Crystal	Symmetry	Functional	Remark	Reciprocal of the direction-averaged inverse hole effective mass [m_0]	experiment
TiO2	P63/mmc	TASK	doubtful	1.564	TiO2 (anatase, I41/amd): hole mass = 0.8 m_e